Nb2P5 [Pnma]
functional: r2SCAN+rVV10//rev-vdW-DF2
remark: not checked against measurements
harmonic Gibbs free energy of formation at 200 °C from solid Nb and black phosphorus: -0.639 eV/atom
harmonic Gibbs free energy of formation at 300 °C from solid Nb and black phosphorus: -0.634 eV/atom
harmonic Gibbs free energy of formation at 400 °C from solid Nb and black phosphorus: -0.629 eV/atom

hydroxylated m-HfO2(-111) surface (OH coverage: 2.3 nm⁻² terminal, 2.3 nm⁻² bridging), band of the Hf-Cl stretch of Cl bonded to Hf (mixed with the skeletal bend at Hf bonded to three Cl and three O; skeletal bend at Hf bonded to Cl and six O; one mode per cell) at the reacting site before the step O-HfCl3* + H2O → O-HfCl2(OH)* + HCl (earlier: HfCl4 binds at O-H and loses Cl as HCl), 1.3 nm² supercell
functional: GGA-PBEsol
remark: such values missed their lab check in r2SCAN+rVV10; less sure, as it couples to atoms that were held
harm. freq.: 350 cm⁻¹

amorphous InGaZnO4 of low density (4.75 g/cm³), In atom (bonded to 5 O; 3.02 Å from the defect) at an O vacancy holding one H (charge +1; as H on metal; the missing O was bonded to 3 In; nearest metals In at 2.2 Å, In at 2.2 Å, In at 3.0 Å, Zn at 3.2 Å and In at 3.7 Å)
functional: HSE06 on r2SCAN geometries
remark: such values missed their lab check, which had only other elements; a learned potential made the glass
C_Q (e²qQ/h) of ¹¹⁵In: 398 MHz

atomic S adsorbed on TiN(111), with a full layer of NH in the places of the next N, coverage of 1.08 × 10¹⁴ cm⁻²
functional: rev-vdW-DF2
remark: not checked against measurements; an idealized termination; a bond of the surface opens
adsorbate binding energy Eb (more negative = stronger binding): -2.92 eV